Computed values

Q: What does DFT (LDA) give for InScZnO₄ [R3m, no. 160] (ε_[11-20] = -2%, uniaxial)?
A: The electron effective mass is 0.27 m_e.